First-principles data

Calculations on rutile-type TiO<sub>2</sub> with 2 substitutional Al on the Ti sublattice and 1 vacancy on the O sublattice per 16-formula-unit cell (lowest arrangement found, (110) film at -2% biaxial strain, space group Fmm2, the ideal rutile cell's axes a ≤ b) with DFT (LDA) (remark: the same calculation in r2SCAN+rVV10 missed its lab check; the rutile cell can't hold a distortion that may lower it; for one orientation of the dopants; the cell is polar, so this may be a frozen ferroelectric's response; r2SCAN+rVV10 missed a lab check of how strain shifts anatase's soft mode; undoped rutile TiO2 comes out much too soft) yield a soft-mode frequency along a of 98 cm-1, a soft-mode frequency along b of 98 cm-1, a soft-mode frequency along c of 75 cm-1, a soft-mode share of the ionic permittivity along a of 0.25, a soft-mode share of the ionic permittivity along b of 0.25 and a soft-mode share of the ionic permittivity along c of 0.54.

Calculations on perovskite-type SrTiO<sub>3</sub> ((111) film at +3% biaxial strain, space group Cc, pseudocubic axes a ≤ b ≤ c) with DFT (LDA) (remark: the same calculation in r2SCAN+rVV10 missed its lab check; the cell is polar, so this may be a frozen ferroelectric's response; r2SCAN+rVV10 missed a lab check of how strain shifts anatase's soft mode; omits the quantum motion that keeps real SrTiO3 non-polar) yield a soft-mode frequency along a of 54 cm-1, a soft-mode frequency along b of 50 cm-1, a soft-mode frequency along c of 50 cm-1, a soft-mode share of the ionic permittivity along a of 0.26, a soft-mode share of the ionic permittivity along b of 0.46 and a soft-mode share of the ionic permittivity along c of 0.43.

Calculations on the 16-formula-unit rutile TiO<sub>2</sub> cell containing 3 Sc in place of Ti and 1 more in interstitial positions (lowest-energy configuration found, relaxed to zero stress, space group P1, parent rutile axes with a ≤ b) with DFT-PBEsol (remark: the same calculation in r2SCAN+rVV10 missed its lab check; the rutile cell can't hold a distortion that may lower it; undoped rutile TiO2 comes out much too soft) yield a soft-mode frequency along a of 167 cm-1, a soft-mode frequency along b of 167 cm-1, a soft-mode frequency along c of 88 cm-1, a soft-mode share of the ionic permittivity along a of 0.15, a soft-mode share of the ionic permittivity along b of 0.12 and a soft-mode share of the ionic permittivity along c of 0.14.

Calculations on perovskite-type CaHfO<sub>3</sub> ((001) film, 0% epitaxial strain, P21/m structure, pseudocubic cell with a ≤ b) with DFT (LDA) (remark: the same calculation in r2SCAN+rVV10 missed its lab check; functionals give different space groups; r2SCAN+rVV10 missed a lab check of how strain shifts anatase's soft mode) yield a soft-mode frequency along a of 185 cm-1, a soft-mode frequency along b of 87 cm-1, a soft-mode frequency along c of 185 cm-1, a soft-mode share of the ionic permittivity along a of 0.26, a soft-mode share of the ionic permittivity along b of 0.29 and a soft-mode share of the ionic permittivity along c of 0.27.